Simulation summary

r2SCAN meta-GGA run on GB diffusion of Ru in the Σ5 (210)[001] symmetric tilt GB of fcc Ir (remark: this method missed its lab check; not relaxed in its magnetic state) finished: segregation energy, E_seg, with respect to the most stable bulk site in Ir (negative for attraction) = -0.02 eV